Ta3W2Ru (P4/mmm) by SevenNet-0 (machine-learned potential) => volume 16.8 Å³/atom
Y4Au3Li (P4/mmm), +1.2% biaxial strain in the (001) plane by LDA => density of states within about 0.2 eV of the Fermi level 0.737 states/eV per atom, energy relative to the unstrained cell 2.487 meV/atom, mean in-plane stress, positive in tension 1.490 GPa
Zr2TaRu6Zn3 (Cmmm) by r2SCAN => lowest optical phonon at the zone centre (negative if imaginary) 83.15 cm⁻¹
Al3GaO6 (Cm) by r2SCAN => transverse speed of sound in a polycrystal 4.972 km/s, elastic Debye temperature 773.2 K
CsPbTlCl6 (P312), +1% biaxial strain in the (11-20) plane by r²SCAN+SOC => calculated band gap 2.40 eV
LiNbOsPb (F-43m) by PBEsol (remark: without LO-TO splitting) => highest zone-center phonon 384 cm-1
NaMgLaAg (F-43m), on the lattice of CaMgLaAg by WC => density of states within about 0.2 eV of the Fermi level 1.014 states/eV per atom, mean Fermi velocity 3.123 10⁵ m/s
SnGeSTe (Cm) by PBEsol => formation energy -0.26 eV/atom
Ta3Ru (Immm) by HSE06 => volume 16.7 Å³/atom
VRu3B (Pm-3m) by HSE06 => density of states within about 0.2 eV of the Fermi level 0.351 states/eV per atom
Cs2CdGeCl6 (Fm-3m) by PBEsol => electron effective mass 0.30 m_e
cubic manganese hexafluorozirconate by AM05 => magnetic moment 0.62 μB/atom
Sc2ZrIn (P4/mmm), -2% biaxial strain in the (001) plane by LDA => lowest optical phonon at the zone centre (negative if imaginary) 104.8 cm⁻¹
In5P4Sb (I-4m2), -3% biaxial strain in the (001) plane by LDA => lowest optical phonon at the zone centre (negative if imaginary) 31.41 cm⁻¹
Sr2CuS3 (Immm), on the lattice of Ba2CuS3 by HSE12 (remark: without LO-TO splitting) => highest zone-center phonon 267 cm-1
Ni2Ga2Pb (P-3m1) by HSE06 => density of states within about 0.2 eV of the Fermi level 0.184 states/eV per atom, shear modulus (Hill average) 31.07 GPa, Young's modulus (Hill average) 84.88 GPa, elastic constant C11 132.9 GPa, elastic constant C12 92.20 GPa, elastic constant C13 72.42 GPa
AgMn2InTe4 (I-42m), +1.5% biaxial strain in the (001) plane, other dimensions held by MS0 => calculated band gap 1.34 eV
Cd4ZnSe2Te3 (Imm2) by HSE06 => calculated smallest direct gap 1.377 eV
BaSr2Ga3Sn3H3 (R3) by rSCAN (remark: doubtful: it includes the strain energy of another functional's geometry) => formation energy -0.57 eV/atom
In4NSbPAs (Cm), -0.75% uniaxial strain along [010] by PBEsol => volume 25.0 Å³/atom
Na2PbGeSe4 (Cm), +2.25% biaxial strain in the (010) plane by SevenNet-l3i5 (machine-learned potential) => energy relative to the unstrained cell 1.433 meV/atom, mean in-plane stress, positive in tension 0.341 GPa
Ta2GaC MAX phase (P6_3/mmc), -1.2% uniaxial strain along [1-100] by r²SCAN+SOC => volume 14.1 Å³/atom
KBe2BO3F2 (R32), -2.25% biaxial strain in the (10-10) plane by PBEsol (remark: without LO-TO splitting) => highest zone-center phonon 1328 cm-1
SnHfO3 (R3m) by rev-vdW-DF2 => hole mass (harmonic mean over directions) 1.002 m_e